Computed values

- BaSrSi [No. 216]: vdW-DF2 Poisson's ratio (Hill) 0.284, polycrystalline P-wave velocity 3.446 km/s, transverse acoustic velocity v_T in polycrystalline form 1.892 km/s, Θ_D (elastic) 180.7 K
- Sr2Zn3 [Immm]: PBEsol electronic density of states near the Fermi level (within about 0.2 eV) 0.567 states/eV per atom, arithmetic mean of the Voigt and Reuss shear moduli 16.24 GPa, Young's modulus (Voigt–Reuss–Hill average) 41.63 GPa, orientationally averaged unscreened plasma frequency 3.846 eV, direction-averaged ρλ 19.12 10⁻¹⁶ Ω m², Poisson's ratio (Hill) 0.282